DFT results

MACE-MPA-0 (machine-learned potential) predicts that HfBaTe3 (space group R-3c, No. 167) has a minimum optical phonon frequency ω_min at the Γ point (imaginary modes negative) of -30.02 1/cm. r2SCAN predicts that ordered Sn0.125Ge0.625Si0.25 (space group Cmm2, No. 35) (+4.5% biaxial (001) strain at constant perpendicular cell length) has a minimum optical phonon frequency ω_min at the Γ point (imaginary modes negative) of 79.86 1/cm. HSE06 predicts that SnAuCd (space group F-43m, No. 216) has a minimum optical phonon frequency ω_min at the Γ point (imaginary modes negative) of 108.0 1/cm. r2SCAN gives CsNbCl6 (space group R-3) (at 4 GPa) a minimum optical phonon frequency ω_min at the Γ point (imaginary modes negative) of 71.78 1/cm. MACE-MPA-0 (machine-learned potential) predicts that HgNaSbSe4 (space group I-4, No. 82) (lattice parameters set to NaHgSbS4 values) has a minimum optical phonon frequency ω_min at the Γ point (imaginary modes negative) of 31.67 1/cm. optPBE-vdW gives Ba2HFCl2 (space group P-4m2, No. 115) a minimum optical phonon frequency ω_min at the Γ point (imaginary modes negative) of 78.16 1/cm. PBEsol predicts that Bi2ScO4Br (space group P4/mmm, No. 123) has a minimum optical phonon frequency ω_min at the Γ point (imaginary modes negative) of 50.32 1/cm, a mean high-frequency relative permittivity of 6.434 and a n_avg (long-wavelength limit, mean over directions) of 2.537. r2SCAN predicts that ordered Cd0.25Hg0.5Zn0.25Te (space group R3m, No. 160) has a minimum optical phonon frequency ω_min at the Γ point (imaginary modes negative) of 17.93 1/cm and a phonon thermal conductivity perpendicular to the c-axis at 300 K of 1.313 W/(m·K). PBEsol predicts that Ba3Sb2O8 (space group R-3m, No. 166) (-1.2% biaxial strain parallel to (0001)) has a minimum optical phonon frequency ω_min at the Γ point (imaginary modes negative) of -59.70 1/cm. MACE-MPA-0 (machine-learned potential) predicts that CdNi6Ta (space group P4/mmm, No. 123) (lattice parameters set to TaNi6In values) has a minimum optical phonon frequency ω_min at the Γ point (imaginary modes negative) of 102.8 1/cm. GFN1-xTB (tight binding) gives W2Mo2S7Se (space group P3m1) (remark: doubtful: it relaxed to a cell whose proportions differ from the given one's by over 8%) a minimum optical phonon frequency ω_min at the Γ point (imaginary modes negative) of 13.92 1/cm. r2SCAN predicts that ordered AlP0.75As0.25 (space group R-3m, No. 166) has a minimum optical phonon frequency ω_min at the Γ point (imaginary modes negative) of 86.08 1/cm. HSE06 gives CrSi2 (space group Fddd) (+1% biaxial strain in the (001) plane) a minimum optical phonon frequency ω_min at the Γ point (imaginary modes negative) of 188.7 1/cm. MACE-MPA-0 (machine-learned potential) gives GaAl4Sb5 (space group I-4) a minimum optical phonon frequency ω_min at the Γ point (imaginary modes negative) of 75.69 1/cm. PBEsol gives gamma-TiCu (space group P4/nmm) (+3% biaxial strain in the (110) plane, other dimensions held) a minimum optical phonon frequency ω_min at the Γ point (imaginary modes negative) of 155.2 1/cm. r2SCAN predicts that Cd3SSe2 (space group Cmc21) has a minimum optical phonon frequency ω_min at the Γ point (imaginary modes negative) of 36.25 1/cm, an average lattice thermal conductivity at 300 K of 7.280 W/(m·K) and a κl,avg (300 K, no isotope scattering) of 7.463 W/(m·K). PBEsol predicts that NaPbCl3 (space group Pm) has a minimum optical phonon frequency ω_min at the Γ point (imaginary modes negative) of 28.84 1/cm, a mean high-frequency relative permittivity of 3.079 and a n_avg (long-wavelength limit, mean over directions) of 1.755. r2SCAN predicts that ordered Sn0.4Si0.4Ge0.2 (space group R3m, No. 160) (uniaxial strain ε = -0.8% along [0001]) has a minimum optical phonon frequency ω_min at the Γ point (imaginary modes negative) of 38.10 1/cm. r2SCAN predicts that Sc3AgAl2 (space group P4/mmm) (on the lattice of Sc3CuAl2) has a minimum optical phonon frequency ω_min at the Γ point (imaginary modes negative) of 101.1 1/cm. PBEsol gives AlTiHf2 (space group P4/mmm, No. 123) a minimum optical phonon frequency ω_min at the Γ point (imaginary modes negative) of 129.1 1/cm, a basal-plane ρe-ph at 300 K of 38.30 μΩ cm, a phonon contribution to the c-axis resistivity at 300 K of 39.54 μΩ cm, an electron-phonon coupling constant λ of 0.418 and an electron mean free path λ (300 K) of 3.962 nm. PBEsol gives Cd4PbSe5 (space group Imm2, No. 44) ([100]–[010] shear strain: +5.4%) a minimum optical phonon frequency ω_min at the Γ point (imaginary modes negative) of 16.53 1/cm. r2SCAN predicts that CsRbK2Au2Sb2 (space group Pm) (-1.5% biaxial strain in the (001) plane) has a minimum optical phonon frequency ω_min at the Γ point (imaginary modes negative) of 34.66 1/cm. LDA predicts that YNaO2 (space group P63/mmc, No. 194) has a minimum optical phonon frequency ω_min at the Γ point (imaginary modes negative) of 40.61 1/cm, a mean high-frequency relative permittivity of 3.633, a n_avg (long-wavelength limit, mean over directions) of 1.906 and a double refraction (ne − no) of -0.236. Stillinger-Weber (force field) gives ordered Cd0.25Hg0.75S0.25Te0.75 (space group Amm2, No. 38) (+1.6% biaxial strain parallel to (001)) a minimum optical phonon frequency ω_min at the Γ point (imaginary modes negative) of 42.34 1/cm. PBEsol predicts that KCs2SbF6 (space group Fm-3m, No. 225) has a minimum optical phonon frequency ω_min at the Γ point (imaginary modes negative) of -54.88 1/cm. HSE06 gives Au2Nb (space group P6/mmm, No. 191) (8 GPa) a minimum optical phonon frequency ω_min at the Γ point (imaginary modes negative) of 56.13 1/cm. PBEsol predicts that InRh2Li (space group Fm-3m, No. 225) has a minimum optical phonon frequency ω_min at the Γ point (imaginary modes negative) of 142.7 1/cm. B3LYP+SOC predicts that stannite-type CdCu2SiTe4 (+1% biaxial strain parallel to (001)) has a minimum optical phonon frequency ω_min at the Γ point (imaginary modes negative) of 48.07 1/cm. MEAM (force field) gives L12 Pt3Co ([110]–[001] shear strain: +3.6%) a minimum optical phonon frequency ω_min at the Γ point (imaginary modes negative) of 120.4 1/cm. r2SCAN gives Pt2PbSrBa2O6 (space group Cm, No. 8) (-0.8% biaxial strain parallel to (010)) a minimum optical phonon frequency ω_min at the Γ point (imaginary modes negative) of 30.20 1/cm. r2SCAN predicts that ZrKCsF6 (space group P312, No. 149) has a minimum optical phonon frequency ω_min at the Γ point (imaginary modes negative) of 14.68 1/cm, a mean high-frequency relative permittivity of 1.872, a n_avg (long-wavelength limit, mean over directions) of 1.368 and a double refraction (ne − no) of -0.020. r2SCAN predicts that γ-Nb4N3 (space group I4/mmm) has a minimum optical phonon frequency ω_min at the Γ point (imaginary modes negative) of 73.75 1/cm.